Q: What does DFT (r2SCAN) give for Gd-doped wurtzite AlN with Gd on 4.17% of cation sites (stress-free, one quasi-random Al46Gd2N48 cell, uniform polarization reversal through the layered hexagonal structure)?
A: The spontaneous polarisation along c, taken as half the switched charge is 131.5 μC/cm².

Q: What does r2SCAN+rVV10 give for Sc-doped wurtzite GaN with Sc on 16.7% of cation sites ((0001) film at -1% biaxial strain, one quasi-random Ga40Sc8N48 cell, uniform polarization reversal through the layered hexagonal structure)?
A: The spontaneous polarisation along c, taken as half the switched charge is 130.6 μC/cm², the anion switching displacement relative to the cations (mean) is 1.287 Å and the path-averaged effective charge of an anion is -2.95 e.

Q: What does DFT (r2SCAN) give for wurtzite-type AlN ((0001) film at -2% biaxial strain, uniform polarization reversal through the layered hexagonal structure)?
A: The spontaneous polarisation along c, taken as half the switched charge is 144.4 μC/cm².

Task: estimate the DFT (r2SCAN) result for polar Pca2₁ orthorhombic ZrO2 ((001) film at +2% biaxial strain, uniform polarization reversal with the polar and spacer layers swapping roles) (remark: not checked against measurements).
Answer: spontaneous polarisation along c, taken as half the switched charge 42.7 μC/cm²

Task: estimate the DFT (PBEsol) result for wurtzite GaN with B on 16.7% of the cation sites ((0001) film at +2% biaxial strain, one quasi-random Ga40B8N48 cell, uniform polarization reversal through the layered hexagonal structure).
Answer: spontaneous polarisation along c, taken as half the switched charge 137.5 μC/cm²

Q: What does r2SCAN+rVV10 give for B-doped wurtzite GaN with B on 4.17% of cation sites ((0001) film at +1% biaxial strain, one quasi-random Ga46B2N48 cell, uniform polarization reversal through the layered hexagonal structure)?
A: The spontaneous polarisation along c, taken as half the switched charge is 132.7 μC/cm², the anion switching displacement relative to the cations (mean) is 1.237 Å and the path-averaged effective charge of an anion is -3.00 e.

Task: estimate the DFT (PBEsol) result for polar orthorhombic (Pca21) Hf0.5Zr0.5O2 ((001) film at +1% biaxial strain, one quasi-random Hf16Zr16O64 cell, uniform polarization reversal with the polar and spacer layers swapping roles) (remark: not checked against measurements).
Answer: spontaneous polarisation along c, taken as half the switched charge 51.0 μC/cm²

Task: estimate the DFT (LDA) result for wurtzite GaN with Sc on 4.17% of the cation sites (stress-free, one quasi-random Ga46Sc2N48 cell, uniform polarization reversal through the layered hexagonal structure).
Answer: spontaneous polarisation along c, taken as half the switched charge 134.8 μC/cm²